Computed values

According to BEEF-vdW, the Br_{Se} defect in a sheet of Mo2S2SeTe (1 in 6) (remark: doubtful) has an electron work function of 4.00 eV.

At the LDA level, a (100) film of Zn4Ni2Y (about 10 Å thick (on the ordered crystal's own axes), with Ag for the outermost Zn) shows an electron work function of 4.52 eV.